Computed values

Calculations on B2 NiMn (No. 221) with r²SCAN yield a density of states within about 0.4 eV of the Fermi level of 0.426 states/eV per atom, a spin polarisation near the Fermi level of -31.85 % and a largest spin moment on one atom of 3.807 μB.
Calculations on the (110) face of AuSn4 (No. 68) (8.5 Å slab) with LDA yield a work function of 4.3 eV.
Calculations on a 2D sheet of Hf2SnS6 (No. 12) (number of layers: 2) with SevenNet-l3i5+D3(BJ) (machine-learned potential) yield a cleavage energy of 0.4 J/m².
With LDA, we obtain for a neutral Al vacancy (site 1 of 3) in Ga3Al3PSb5 (P3m1) (36-atom cell) a mean outward shift of the defect site's first shell of neighbours of -0.377 Å and a largest shift of a host atom of 0.400 Å.
Calculations on Sb substituting for Sn in Sn3SiGe4 (P-43m) (1 in 12) with PBE yield a lattice constant a of 6.076 Å, a mean distance from the doped site to its 4 nearest neighbours of 2.718 Å and a change in volume per atom of 0.965 %.
Calculations on the (100) surface of Nb3Ga2 (P4/mbm) (6.9 Å film) with PBEsol yield a work function of 4.3 eV.
Calculations on the (100) face of HfZrSe4 (No. 119) (7.9 Å slab) with PBEsol (remark: doubtful: the cell's symmetry or starting geometry may have kept it from a lower structure) yield a distance between the film's outermost nuclei of 6.392 Å.
With vdW-DF-cx, we obtain for HfZrS4 (No. 10) (+2% equibiaxial strain in (100) ∥ hexagonal {0001}) a calculated widest gap near the Fermi level of 0.790 eV and a calculated gap between filled and empty levels of 0.790 eV.